Simulation summary

SnSi₂C₃ (space group P3m1, no. 156), neutral C on the Si site (site 2 of 2), 24-atom supercell
functional: DFT-PBE
mean outward shift of the defect site's first shell of neighbours: -0.178 Å
largest shift of a host atom: 0.221 Å

Mo₂W₂STe₇ (space group Pm, no. 6), neutral missing Te atom (site 6 of 7), 24-atom supercell
functional: rev-vdW-DF2
mean outward shift of the defect site's first shell of neighbours: -0.084 Å
largest shift of a host atom: 0.125 Å

ordered Sn₀.₅Ge₀.₅Se₂ (space group P3̄m1, no. 164), neutral Sn on the Se site (next to 3 Sn), 24-atom supercell
functional: PBE+D3(BJ)
mean outward shift of the defect site's first shell of neighbours: 0.017 Å
largest shift of a host atom: 0.318 Å

ordered Ge₀.₁₂₅Si₀.₈₇₅ (space group P4̄m2, no. 115), neutral Ge on the Si site (site 2 of 4), biaxially strained by -3% in the (001) plane, cell of 32 atoms
functional: DFT-PBE
mean outward shift of the defect site's first shell of neighbours: 0.037 Å
largest shift of a host atom: 0.038 Å

Pd₂BaCTe (space group Pmm2, no. 25), neutral missing C atom, 30-atom supercell
functional: DFT-PBEsol
mean outward shift of the defect site's first shell of neighbours: 0.062 Å
largest shift of a host atom: 0.336 Å

zirconium oxide (space group Pca2₁, no. 29), neutral missing Zr atom, 24-atom supercell
functional: DFT-PBEsol
mean outward shift of the defect site's first shell of neighbours: 0.255 Å
largest shift of a host atom: 0.919 Å

yttrium scandium indium nitride (Y₃Sc₂InN₆) (space group Pm, no. 6), neutral missing Y atom (site 3 of 3), 24-atom supercell
functional: DFT-PBEsol
mean outward shift of the defect site's first shell of neighbours: 0.124 Å
largest shift of a host atom: 0.151 Å

TiZrS₂Se₂ (space group P3̄m1, no. 164), neutral missing Ti atom, 24-atom supercell
functional: PBE+D3(BJ)
mean outward shift of the defect site's first shell of neighbours: 0.049 Å
largest shift of a host atom: 0.104 Å

ferroelectric LiTaO3 (space group R3c), neutral Li vacancy, 40-atom cell
functional: DFT-PBEsol
mean outward shift of the defect site's first shell of neighbours: 0.107 Å
largest shift of a host atom: 0.136 Å

Ti4MoN5 (space group C2/m), neutral Ti vacancy (site 2 of 2), 30-atom cell
functional: DFT-r2SCAN
mean outward shift of the defect site's first shell of neighbours: 0.063 Å
largest shift of a host atom: 0.114 Å

ordered Hf₀.₅Ti₀.₅Si₂ (space group F222, no. 22), neutral missing Hf atom, 36-atom supercell
functional: DFT-PBEsol
mean outward shift of the defect site's first shell of neighbours: -0.087 Å
largest shift of a host atom: 0.209 Å

W4S5Se3 (space group P3m1), neutral Se vacancy (site 3 of 3), 36-atom cell
functional: PBE+D3(BJ)
mean outward shift of the defect site's first shell of neighbours: -0.079 Å
largest shift of a host atom: 0.092 Å

intermetallic TiIr₂Al (space group P4/mmm, no. 123), neutral missing Ir atom, 32-atom supercell
functional: DFT-r2SCAN
mean outward shift of the defect site's first shell of neighbours: -0.049 Å
largest shift of a host atom: 0.119 Å

PtSeTe (space group P3m1), neutral Se-on-Pt antisite, 27-atom cell
functional: DFT-PBE
mean outward shift of the defect site's first shell of neighbours: 0.171 Å
largest shift of a host atom: 0.228 Å

indium scandium gallium oxide (In₂ScGaO₆) (space group R3, no. 146), neutral missing Sc atom, 40-atom supercell
functional: DFT-PBEsol
mean outward shift of the defect site's first shell of neighbours: 0.170 Å
largest shift of a host atom: 0.274 Å

Al₂GaBN₄ (space group Aem2, no. 39), neutral missing Ga atom, 32-atom supercell
functional: DFT-PBE
mean outward shift of the defect site's first shell of neighbours: 0.137 Å
largest shift of a host atom: 0.148 Å

zirconium carbosulfide MAX phase, neutral C on the S site, 32-atom supercell
functional: DFT-PBEsol
mean outward shift of the defect site's first shell of neighbours: -0.139 Å
largest shift of a host atom: 0.141 Å

B2 CoAl (space group Pm-3m), neutral Co vacancy, 32-atom cell
functional: DFT-PBE
mean outward shift of the defect site's first shell of neighbours: -0.062 Å
largest shift of a host atom: 0.062 Å

La2GeSi (space group Amm2), neutral La vacancy (15-fold site), 32-atom cell
functional: DFT-PBE
mean outward shift of the defect site's first shell of neighbours: -0.012 Å
largest shift of a host atom: 0.150 Å

Lu2AlGaB8 (space group Amm2), neutral B vacancy (site 1 of 5), 24-atom cell
functional: DFT-r2SCAN
mean outward shift of the defect site's first shell of neighbours: 0.108 Å
largest shift of a host atom: 0.235 Å

Zn₃Cd₃S₂Te₄ (space group P3m1, no. 156), neutral Te on the S site (next to 4 Cd), 36-atom supercell
functional: DFT-PBEsol
mean outward shift of the defect site's first shell of neighbours: 0.220 Å
largest shift of a host atom: 0.311 Å

TaHfCN (space group R3m, no. 160), neutral missing N atom, 28-atom supercell
functional: DFT-r2SCAN
mean outward shift of the defect site's first shell of neighbours: 0.031 Å
largest shift of a host atom: 0.042 Å

cubic Laves phase NaAu₂, neutral Na on the Au site, 24-atom supercell
functional: DFT-r2SCAN
mean outward shift of the defect site's first shell of neighbours: 0.007 Å
largest shift of a host atom: 0.084 Å

scandium copper silicide (ScCuSi) (space group P31m, no. 157), neutral Cu on the Sc site, 27-atom supercell
functional: DFT-PBEsol
mean outward shift of the defect site's first shell of neighbours: -0.037 Å
largest shift of a host atom: 0.205 Å